DFT results

W interstitial in a-Si2N2O, net charge +1, mean of per-cell minimum-energy sites by r²SCAN (remark: this method missed its lab check; a learned potential made the glass; the guest binds to a flaw of the glass in some cells) → shortest W–X distance (X = any atom) 1.93 Å
one excess W atom in organosilicate low-k dielectric (SiCOH) with 1/4 of bridges as CH2, net charge 0, mean of per-cell minimum-energy sites by r²SCAN (remark: this method missed its lab check; the glass is a bond-switching model) → shortest W–X distance (X = any atom) 1.68 Å